Computed values

In3GaO6 in #146, titanium-for-gallium substitution, 1-in-4 replacement; MACE-MPA-0+D3(BJ) (machine-learned potential); ΔE_sub -3.15 eV
SiGe in #160, aluminum-for-silicon substitution (next to 1 Ge and 3 Si), in-plane biaxial strain of +0.5%, (0001) orientation (pseudocubic {111}), 1-in-16 substitution; PBE (remark: doubtful: it includes the strain energy of another functional's geometry); ΔE_sub 0.50 eV
GaAl5N6 in #8, tin-for-aluminum substitution (site 2 of 5), 1-in-10 replacement; SevenNet-l3i5 (machine-learned potential); ΔE_sub 4.61 eV
Sn2GeSiO8 in #44, aluminum-for-tin substitution (site 1 of 2), 1-in-8 replacement; PBEsol; ΔE_sub -1.97 eV
Ga3As2Bi in #1, germanium-for-gallium substitution (site 5 of 6), 1-in-12 replacement; PET-MAD-S 1.6 (machine-learned potential); ΔE_sub 0.91 eV
GeSiCSn in #160, antimony-for-tin substitution, 1-in-7 replacement; MACE-MPA-0 (machine-learned potential); ΔE_sub 0.70 eV
MgZn2O3 in #119, aluminum-for-magnesium substitution, -2.4% (001) epitaxial strain, dopant fraction 1/5; PET-MAD-S 1.6 (machine-learned potential); ΔE_sub -0.93 eV
ThNi2Ge2 in #139, antimony-for-germanium substitution, at a (001) biaxial strain of +0.75% (ordered structure's axes), site fraction 1/10; PBEsol; ΔE_sub 0.25 eV
SnSi3O8 in #65, arsenic-for-oxygen substitution (next to 3 Si), 1-in-32 replacement; PBEsol; ΔE_sub 8.76 eV
Ga2AsSb in #156, cadmium-for-gallium substitution (next to 3 As and 1 Sb), 1-in-18 replacement; r2SCAN+D3(BJ) (remark: doubtful: it includes the strain energy of another functional's geometry); ΔE_sub 0.55 eV
GeSSe in #156, tantalum-for-germanium substitution, 1-in-9 replacement; PBE (remark: doubtful: it includes the strain energy of another functional's geometry); ΔE_sub -2.44 eV
LiLaSb2 in P4/nmm, Y substituting for La, 1 in 8; PET-MAD-S 1.6 (machine-learned potential); ΔE_sub 0.50 eV